Calculated properties

1. wurtzite-structured Al0.67Sc0.33N(0001) thin film with cobalt (0001) top and bottom electrodes shorted together, ordered-alloy slab of 8 cation planes, minority cations forming zigzag chains, hcp Co strained to be commensurate with the slab, abrupt single-domain approximation: PBEsol on r2SCAN+rVV10 geometries (remark: not checked against measurements; an electrode reconstructed) E_z in the film (+z along the out-of-plane polarization) 0.4 MV/cm
2. hexagonal wurtzite Ga0.67Sc0.33N(0001) slab between the V-terminated (111) surfaces of two VN electrodes shorted together, t = 8 cation layers, cation-ordered alloy (minority species in zigzag chains), VN (B1) strained to lattice-match the film, monodomain state: RPBE on r2SCAN+rVV10 geometries (remark: not checked against measurements; an interface reacted; rough, as the potential in the film isn't linear) E_z in the film (+z along the out-of-plane polarization) 0.1 MV/cm
3. a shorted capacitor of tetragonal (P4mm) BaTiO3 (001) between Pt(001) electrodes, 17 cation planes thick, ending in BaO, fcc Pt strained to fit the film, abrupt single-domain model, with La in place of all the outermost cations at its top interface, polarized away from the top interface: RPBE on r2SCAN+rVV10 geometries (remark: not checked against measurements) E_z in the film (+z along the out-of-plane polarization) 0.4 MV/cm
4. polar orthorhombic Hf0.5Zr0.5O2(001) thin film (space group Pca2_1) with tungsten (001) top and bottom electrodes shorted together, t_FE = 8 cation layers, cation-ordered, W (bcc) strained to the FE, abrupt interfaces, single domain, P referenced to Fm-3m fluorite: r2SCAN+rVV10 (remark: not checked against measurements; the electrode is strained by up to 5.2%) E_z in the film (+z along the out-of-plane polarization) 1.7 MV/cm
5. ferroelectric Pca2_1 Hf0.5Zr0.5O2(001) film sandwiched between N-terminated TiN(111) electrodes under short-circuit conditions, ordered-alloy film 8 cation planes thick, rock-salt TiN strained to match it, abrupt single-domain model, polarization from the cubic fluorite reference, 1/2 fewer O per outermost cation at the top interface, P pointing away from the top interface: TASK on r2SCAN+rVV10 geometries (remark: not checked against measurements) E_z in the film (+z along the out-of-plane polarization) 11.5 MV/cm
6. zero-bias MIM junction of FE Hf0.5Zr0.5O2(001) (Pca2_1) with Ag(111) on both sides, t_FE = 8 cation layers, ordered alloy, Ag (FCC) strained to match the FE, single domain, abrupt metal/FE interfaces, P = 0 for cubic fluorite: r2SCAN+rVV10 (remark: not checked against measurements) E_z in the film (+z along the out-of-plane polarization) 3.3 MV/cm
7. a shorted capacitor of polar (Pca21) Hf0.5Zr0.5O2 (111) between Ru(0001) electrodes, 6 cation planes thick, ordered alloy, hcp Ru strained to fit the film, abrupt single-domain model, polarization counted from cubic fluorite, with Mg in place of all the outermost cations and 1 O removed for each outermost cation at its top interface, polarized away from the top interface: PBEsol on r2SCAN+rVV10 geometries (remark: not checked against measurements) E_z in the film (+z along the out-of-plane polarization) -6.0 MV/cm
8. a shorted capacitor of polar (Pca21) Hf0.5Zr0.5O2 (001) between Cu(001) electrodes, 8 cation planes thick, ordered alloy, fcc Cu strained to fit the film, abrupt single-domain model, polarization counted from cubic fluorite: self-consistent HSE06 on r2SCAN+rVV10 geometries (remark: not checked against measurements; a hybrid is unreliable in the metal) E_z in the film (+z along the out-of-plane polarization) 1.8 MV/cm
9. wurtzite AlN(0001) thin-film capacitor with its top and bottom Pt(111) electrodes shorted together, 8 cation planes thick, fcc Pt strained to fit the film, abrupt single-domain model, with 1/3 N removed and 1/3 O added for each outermost cation at its top interface, polarized away from the top interface: r2SCAN+rVV10 (remark: not checked against measurements; an electrode reconstructed) E_z in the film (+z along the out-of-plane polarization) 0.7 MV/cm
10. wurtzite Al0.67Sc0.33N(0001) thin-film capacitor with its top and bottom W(110) electrodes shorted together, 8 cation planes thick, ordered alloy with zigzag chains of the rarer cation, bcc W strained to fit the film, abrupt single-domain model, with 2/3 N added for each outermost cation at its top interface, polarized toward the top interface: TASK on r2SCAN+rVV10 geometries (remark: not checked against measurements) E_z in the film (+z along the out-of-plane polarization) 6.8 MV/cm
11. (0001)-oriented wurtzite-type GaN between W-terminated WN(0001) electrodes at zero bias, 8 cation planes thick, NiAs-type WN strained to fit the film, single domain: PBEsol in Quantum ESPRESSO on r2SCAN+rVV10 geometries (remark: not checked against measurements; an interface reacted; carriers spilled into the film in r2SCAN+rVV10, so barriers and fields reflect a pinned band edge, not the interface) E_z in the film (+z along the out-of-plane polarization) 2.9 MV/cm
12. wurtzite Al0.67Sc0.33N(0001) thin-film capacitor with its top and bottom Mo(110) electrodes shorted together, 8 cation planes thick, ordered alloy with zigzag chains of the rarer cation, bcc Mo strained to fit the film, single domain, with 1/3 F added for each outermost cation at its top interface, polarized away from the top interface: PBEsol on r2SCAN+rVV10 geometries (remark: not checked against measurements; an interface reacted) E_z in the film (+z along the out-of-plane polarization) 1.6 MV/cm
13. a shorted capacitor of polar (Pca21) Hf0.5Zr0.5O2 (111) between Pt(111) electrodes, 6 cation planes thick, ordered alloy, fcc Pt strained to fit the film, abrupt single-domain model, polarization counted from cubic fluorite, with 1 O added for each outermost cation at its top interface, polarized toward the top interface: PBEsol on r2SCAN+rVV10 geometries (remark: not checked against measurements; an electrode reconstructed) E_z in the film (+z along the out-of-plane polarization) 4.4 MV/cm
14. zero-bias MIM junction of FE Hf0.5Zr0.5O2(001) (Pca2_1) with Mo(110) on both sides, 8-cation-layer ordered-alloy film, bcc-Mo electrodes strained to the film lattice, monodomain, sharp interfaces, P relative to cubic fluorite, topmost cation layer fully substituted with Al, 1/2 O vacancies at the top interface per cation in that layer, P pointing toward the top electrode: PBEsol on r2SCAN+rVV10 geometries (remark: not checked against measurements) E_z in the film (+z along the out-of-plane polarization) -2.6 MV/cm
15. shorted ferroelectric capacitor of (001)-oriented ZrO2 (space group Pca2_1) with VO2-terminated SrVO3(001) electrodes, 8-cation-plane film, cubic perovskite SrVO3 lattice-matched to the film, atomically abrupt single-domain model, cubic fluorite (Fm-3m) reference for P: RPBE on r2SCAN+rVV10 geometries (remark: not checked against measurements; the electrode is strained by up to 6.3%; an electrode reconstructed; sensitive to spin) E_z in the film (+z along the out-of-plane polarization) 7.6 MV/cm
16. a shorted capacitor of tetragonal (P4mm) BaTiO3 (001) between V(001) electrodes, 17 cation planes thick, ending in BaO, bcc V strained to fit the film, started as one domain, polarity named as it started: RPBE on r2SCAN+rVV10 geometries (remark: not checked against measurements; the electrode is strained by up to 5.9%; the film split into two opposed domains, so its polarization and field are only means; carriers spilled into the film in r2SCAN+rVV10, so barriers and fields reflect a pinned band edge, not the interface; rough, as the potential in the film isn't linear) E_z in the film (+z along the out-of-plane polarization) -0.1 MV/cm